DFT results

- LaYNb2O8 in C2: DFT-PBEsol average distance between La and its 8 nearest neighbours 2.456 angstrom, average distance between Y and its 8 nearest neighbours 2.372 angstrom
- LaLuTaAsO8 in Cm: DFT-PBEsol average distance between La and its 8 nearest neighbours 2.519 angstrom, average distance between Lu and its 8 nearest neighbours 2.448 angstrom